Simulation summary

HSE run on β-silicon nitride, Os_{Si} center, charge +1, spin 1/2, about Cs symmetry, nucleus: Os with 4 N at 1.84 to 1.96 Å, part of the defect and with the most spin finished: Voronoi atomic spin population ρ = 0.571 electrons, spin-up minus spin-down s occupation in the atom's PAW sphere = 0.029 electrons, Np↑ − Np↓ in the atom's PAW sphere = 0.004 electrons, Nd↑ − Nd↓ in the atom's PAW sphere = 0.560 electrons, f component of the site's PAW-sphere spin magnetisation = -0.002 electrons
HSE run on beta-silicon carbide, Fe_{Si} center, 3C polytype, charge +1, spin 1/2, about D2d symmetry, nucleus: Si with 4 C at 1.88 to 1.89 Å, 5.34 Å from the atom with the most spin, mean of 4 alike (remark: the ground state is unsure; may be spin-contaminated) finished: Voronoi atomic spin population ρ = 0.000 electrons
PBEsol on HSE06 geometries run on ordered Hf0.5Zr0.5O2 (space group Pc), La_{Hf}-C_{O}, polar orthorhombic phase, Hf and Zr in alternate (001) planes, charge 0, spin 1/2, on the O site with 2 Hf and 2 Zr at a mean 2.19 Å, about C1 symmetry, nucleus: Hf with 6 O at 2.00 to 2.30 Å and 1 C at 2.17 Å, 2.17 Å from the atom with the most spin (remark: this charge is never the stable one) finished: Voronoi atomic spin population ρ = 0.022 electrons
PBEsol on HSE06 geometries run on gallium phosphide, Si_{Ga}-O_{P}, charge +1, spin 1/2, about Cs symmetry, nucleus: Ga with 4 P at 2.36 to 2.37 Å, 3.78 Å from the atom with the most spin, mean of 2 alike (remark: this charge is never the stable one) finished: Voronoi atomic spin population ρ = 0.016 electrons
r2SCAN on HSE06 geometries run on baddeleyite-type hafnium oxide, La_{Hf}-C_{O}, charge 0, spin 1/2, on the O site with 4 Hf at a mean 2.20 Å, about C1 symmetry, nucleus: C with 1 O at 1.40 Å, 3 Hf at 2.13 to 2.49 Å and 1 La at 2.56 Å, part of the defect and with the most spin finished: Voronoi atomic spin population ρ = 0.589 electrons
DD-PBE0 on HSE06 geometries run on alpha-quartz silica (space group P3_221), Na_{i}-N_{O}, charge +1, spin 1/2, about C1 symmetry, nucleus: Si with 3 O at 1.60 to 1.61 Å and 1 N at 1.73 Å, 1.73 Å from the atom with the most spin finished: Voronoi atomic spin population ρ = 0.005 electrons
DD-PBE0 on HSE06 geometries run on gallium arsenide, Se_{As}-O_{As}, charge +1, spin 1/2, about Cs symmetry, nucleus: Se with 4 Ga at 2.54 to 2.58 Å, part of the defect, 2.58 Å from the atom with the most spin (remark: this charge is never the stable one) finished: Voronoi atomic spin population ρ = 0.052 electrons
r2SCAN on HSE06 geometries run on baddeleyite (zirconia), Te_{O} center, charge +1, spin 1/2, on the O site with 3 Zr at a mean 2.09 Å, about C1 symmetry, nucleus: Te with 2 O at 2.40 to 2.64 Å and 4 Zr at 2.60 to 2.96 Å, part of the defect and with the most spin (remark: this charge is never the stable one) finished: Voronoi atomic spin population ρ = 0.434 electrons
PBEsol on HSE06 geometries run on zinc-blende SiGe (space group F-43m), Sn on Ge's site next to interstitial H, an ordered alloy, charge 0, spin 1/2, about C3v symmetry, nucleus: Si with 4 Ge at 2.40 to 2.41 Å and 1 H at 2.53 Å, 5.93 Å from the atom with the most spin, mean of 3 alike (remark: this charge is never the stable one; sensitive to the k-mesh) finished: Voronoi atomic spin population ρ = 0.019 electrons
HSE run on tetragonal germanium dioxide, vanadium incorporated on the Ge sublattice, charge -1, spin 1, about D2h symmetry, nucleus: V with 6 O at 1.97 Å, part of the defect and with the most spin finished: Voronoi atomic spin population ρ = 1.821 electrons, spin-up minus spin-down s occupation in the atom's PAW sphere = 0.011 electrons, Np↑ − Np↓ in the atom's PAW sphere = 0.015 electrons, Nd↑ − Nd↓ in the atom's PAW sphere = 1.808 electrons
PBEsol on HSE06 geometries run on silicon, Mn_{i}-Au_{Si}, charge -1, spin 5/2, about C3v symmetry, nucleus: Au with 4 Si at 2.33 to 2.43 Å and 1 Mn at 2.52 Å, part of the defect, 2.52 Å from the atom with the most spin (remark: not a gapped ground state in this method; sensitive to the k-mesh) finished: Voronoi atomic spin population ρ = 0.066 electrons
HSE run on aluminum nitride, Tc_{Al} center, charge +1, spin 1/2, about Cs symmetry, nucleus: Tc with 4 N at 1.90 to 2.07 Å, part of the defect and with the most spin finished: Voronoi atomic spin population ρ = 0.798 electrons, spin-up minus spin-down s occupation in the atom's PAW sphere = 0.004 electrons, Np↑ − Np↓ in the atom's PAW sphere = -0.002 electrons, Nd↑ − Nd↓ in the atom's PAW sphere = 0.746 electrons